Relaxed structures from a DFT study of dicobalt hexacarbonyl tert-butylacetylene adsorbed on bare RuAl(110)

They can include metastable forms and reference structures, such as a clean host or a free molecule. Learned potentials proposed many of the starting structures, and made any amorphous part.

A slab (Al32C12Co2H10O6Ru32), relaxed in r2SCAN+rVV10 with the first 32 atoms held:
94
Lattice="11.9071 0 0 -5.9535 8.4196 0 0 0 30" pbc="T T F"
Al 1.488 0 5
Al 4.465 0 5
Al 7.442 0 5
Al 10.419 0 5
Ru 0 2.105 5
Ru 2.977 2.105 5
Ru 5.954 2.105 5
Ru 8.93 2.105 5
Al -1.488 4.21 5
Al 1.488 4.21 5
Al 4.465 4.21 5
Al 7.442 4.21 5
Ru -2.977 6.315 5
Ru 0 6.315 5
Ru 2.977 6.315 5
Ru 5.954 6.315 5
Ru 0 0 7.105
Ru 2.977 0 7.105
Ru 5.954 0 7.105
Ru 8.93 0 7.105
Al -1.488 2.105 7.105
Al 1.488 2.105 7.105
Al 4.465 2.105 7.105
Al 7.442 2.105 7.105
Ru -2.977 4.21 7.105
Ru 0 4.21 7.105
Ru 2.977 4.21 7.105
Ru 5.954 4.21 7.105
Al -4.465 6.315 7.105
Al -1.488 6.315 7.105
Al 1.488 6.315 7.105
Al 4.465 6.315 7.105
Ru -0.001 2.109 9.165
Ru 2.994 2.101 9.206
Ru 5.927 2.092 9.197
Ru 8.937 2.104 9.166
Al -1.504 4.203 9.223
Al 1.498 4.227 9.213
Al 4.459 4.226 9.156
Al 7.437 4.209 9.221
Ru -2.985 6.319 9.217
Ru -0.003 6.307 9.19
Ru 2.999 6.323 9.19
Ru 5.957 6.318 9.229
Al -4.457 8.411 9.216
Al -1.502 8.393 9.186
Al 1.519 8.413 9.198
Al 10.429 0.005 9.261
Al 1.465 2.137 11.133
Al -1.467 2.085 11.248
Al 7.416 2.117 11.168
Al -1.513 6.239 11.248
Al 1.521 6.322 11.203
Ru 8.91 0.032 11.349
Al 4.47 2.043 11.263
Ru 8.9 4.148 11.332
Ru 0.029 4.224 11.339
Al 7.446 6.252 11.266
Al 4.456 6.396 11.315
Ru 0.062 8.362 11.328
Ru 0.115 0.013 11.388
Ru 2.945 4.242 11.418
Ru 5.855 4.205 11.447
Ru -2.928 8.392 11.629
C 1.619 0.726 12.897
C 1.651 3.735 12.867
C 6.749 0.339 13.119
C 4.882 2.973 13.175
H -3.211 4.703 13.223
Co 2.788 2.252 13.264
C 6.101 3.652 13.279
C -2.082 7.699 13.394
Co 4.942 0.804 13.456
O 0.671 4.193 13.461
O 0.671 0.293 13.557
O 7.818 0.286 13.672
H 8.753 2.938 13.797
H 4.141 3.441 13.889
C 8.465 3.961 14.039
H 6.817 6.194 13.985
O -2.321 6.806 14.132
C 6.987 4.048 14.432
H -2.799 4.313 14.847
C 6.621 5.5 14.803
C 2.33 2.153 14.953
H 5.564 5.581 15.067
C 4.957 0.703 15.193
H 7.071 2.134 15.467
C 6.772 3.162 15.663
H 7.222 5.808 15.66
O 1.981 2.091 16.038
H 5.729 3.178 15.982
O 4.947 0.533 16.327
H 7.379 3.541 16.488

A slab (Al32C12Co2H10O6Ru32), relaxed in rev-vdW-DF2 with the first 32 atoms held:
94
Lattice="11.9714 0 0 -5.9857 8.465 0 0 0 30.162" pbc="T T F"
Al 1.496 0 5.027
Al 4.489 0 5.027
Al 7.482 0 5.027
Al 10.475 0 5.027
Ru 0 2.116 5.027
Ru 2.993 2.116 5.027
Ru 5.986 2.116 5.027
Ru 8.978 2.116 5.027
Al -1.496 4.233 5.027
Al 1.496 4.233 5.027
Al 4.489 4.233 5.027
Al 7.482 4.233 5.027
Ru -2.993 6.349 5.027
Ru 0 6.349 5.027
Ru 2.993 6.349 5.027
Ru 5.986 6.349 5.027
Ru 0 0 7.143
Ru 2.993 0 7.143
Ru 5.986 0 7.143
Ru 8.978 0 7.143
Al -1.496 2.116 7.143
Al 1.496 2.116 7.143
Al 4.489 2.116 7.143
Al 7.482 2.116 7.143
Ru -2.993 4.233 7.143
Ru 0 4.233 7.143
Ru 2.993 4.233 7.143
Ru 5.986 4.233 7.143
Al -4.489 6.349 7.143
Al -1.496 6.349 7.143
Al 1.496 6.349 7.143
Al 4.489 6.349 7.143
Ru -0.004 2.122 9.21
Ru 5.96 2.104 9.248
Ru 8.986 2.116 9.214
Al 4.485 4.246 9.21
Ru -0.001 6.344 9.236
Ru 3.015 6.355 9.235
Al -1.51 8.439 9.24
Al 1.522 8.46 9.238
Al 10.49 0.003 9.296
Ru 3.01 2.11 9.254
Al -1.509 4.229 9.264
Al 7.472 4.231 9.267
Al 1.506 4.251 9.258
Ru -3.002 6.355 9.266
Ru 5.989 6.35 9.277
Al -4.48 8.456 9.263
Al 1.463 2.148 11.193
Al 4.494 2.04 11.327
Al -1.471 2.1 11.331
Al 7.458 2.119 11.258
Al -1.517 6.28 11.322
Al 7.482 6.277 11.345
Al 1.533 6.36 11.282
Ru 0.11 0.005 11.433
Ru 8.979 0.03 11.362
Ru 8.951 4.169 11.364
Ru 0.024 4.253 11.385
Al 4.483 6.412 11.392
Ru 0.072 8.403 11.389
Ru 5.887 4.218 11.504
Ru 2.953 4.267 11.465
Ru -2.955 8.429 11.687
C 1.606 0.724 12.946
C 1.647 3.766 12.917
C 6.74 0.284 13.229
C 4.893 2.97 13.239
Co 2.781 2.27 13.325
H -3.245 4.65 13.298
C 6.113 3.647 13.353
Co 4.924 0.789 13.528
O 0.669 4.242 13.52
C -2.152 7.729 13.47
O 0.66 0.285 13.621
O 7.776 0.206 13.838
H 8.766 2.907 13.948
H 4.138 3.444 13.952
H 6.833 6.204 14.042
C 8.476 3.946 14.153
O -2.404 6.832 14.212
C 6.987 4.052 14.519
C 6.62 5.514 14.87
C 2.309 2.174 15.023
H -2.859 4.329 14.964
H 5.551 5.602 15.118
C 4.938 0.68 15.277
H 7.046 2.139 15.582
H 7.212 5.834 15.74
C 6.747 3.179 15.761
O 1.947 2.121 16.113
H 5.692 3.204 16.067
O 4.929 0.496 16.417
H 7.347 3.566 16.598

A slab (Al32C12Co2H10O6Ru32), relaxed in vdW-DF2 with the first 32 atoms held:
94
Lattice="12.2309 0 0 -6.1155 8.6486 0 0 0 30.816" pbc="T T F"
Al 1.528 0 5.136
Al 4.586 0 5.136
Al 7.644 0 5.136
Al 10.702 0 5.136
Ru 0 2.162 5.136
Ru 3.058 2.162 5.136
Ru 6.116 2.162 5.136
Ru 9.173 2.162 5.136
Al -1.529 4.324 5.136
Al 1.529 4.324 5.136
Al 4.586 4.324 5.136
Al 7.644 4.324 5.136
Ru -3.058 6.487 5.136
Ru 0 6.487 5.136
Ru 3.058 6.487 5.136
Ru 6.116 6.487 5.136
Ru 0 0 7.298
Ru 3.058 0 7.298
Ru 6.116 0 7.298
Ru 9.173 0 7.298
Al -1.528 2.162 7.298
Al 1.529 2.162 7.298
Al 4.586 2.162 7.298
Al 7.644 2.162 7.298
Ru -3.058 4.324 7.298
Ru 0 4.324 7.298
Ru 3.058 4.324 7.298
Ru 6.116 4.324 7.298
Al -4.586 6.487 7.298
Al -1.528 6.487 7.298
Al 1.529 6.487 7.298
Al 4.586 6.487 7.298
Al 7.659 0 9.439
Ru -0.005 2.168 9.403
Ru 9.179 2.161 9.397
Al -1.541 4.33 9.445
Al 4.588 4.333 9.422
Ru -0.001 6.496 9.418
Ru 3.081 6.481 9.425
Ru 3.087 2.154 9.489
Ru 6.077 2.153 9.482
Al 1.531 4.34 9.462
Al 7.628 4.319 9.459
Ru -3.068 6.509 9.458
Ru 6.119 6.476 9.464
Al -4.58 8.644 9.464
Al -1.537 8.632 9.463
Al 4.607 8.646 9.468
Al 1.471 2.187 11.432
Al 7.661 2.146 11.497
Al -1.545 6.451 11.528
Al 1.56 6.51 11.498
Ru 9.212 0.016 11.558
Al -1.509 2.154 11.562
Ru 9.151 4.276 11.563
Ru -0.021 4.369 11.597
Al 7.639 6.417 11.566
Al 4.581 6.509 11.617
Ru -6.041 8.627 11.642
Al 4.603 2.092 11.689
Ru 2.964 4.357 11.729
Ru 0.093 8.59 11.693
Ru 6.047 4.313 11.825
Ru -3.05 8.62 11.996
C 1.6 0.727 13.328
C 1.718 3.914 13.304
C 5.122 3.047 13.601
C 6.813 0.161 13.663
Co 2.721 2.288 13.69
C 6.299 3.765 13.733
O 0.725 4.393 13.848
H 8.967 4.537 13.798
O 0.638 0.278 13.949
Co 4.979 0.754 13.932
C -2.223 7.865 13.873
O 7.784 0.021 14.341
H 4.35 3.446 14.292
H 7.081 6.348 14.395
H 8.87 2.942 14.612
O -2.519 6.946 14.564
C 8.628 4.002 14.705
C 7.108 4.203 14.95
C 6.787 5.707 15.223
H 5.716 5.846 15.399
C 2.303 2.259 15.451
H -3.024 4.422 15.529
C 4.98 0.721 15.728
H 6.998 2.341 16.108
H 7.332 6.033 16.111
C 6.727 3.39 16.218
H 5.659 3.462 16.434
O 1.991 2.247 16.559
O 4.963 0.593 16.875
H 7.269 3.79 17.077
